Calculated properties

Q: What does r²SCAN+rVV10 give for layered hexagonal GaN alloyed with Zn and Zr (4.17% and 4.17% of the cation sublattice, respectively), flat layers imposed (fully relaxed, single Ga44Zn2Zr2N48 SQS)?
A: The N effective coordination number is 3.5 and the average bond length of N is 1.948 Å.